Calculated properties

gas-phase reaction Sb(OEt)3 + H2O → Sb(OH)(OEt)2 + EtOH; PBE0-D3(BJ) (remark: not checked against measurements; the barrier from the reactants' complex may be much higher); single-step enthalpy barrier at 298 K from separated reactants 33.0 kJ mol⁻¹; entropic term ΔS‡ of the one-step barrier at 298 K and 1 bar, measured from separated reactants -167 J/(mol K)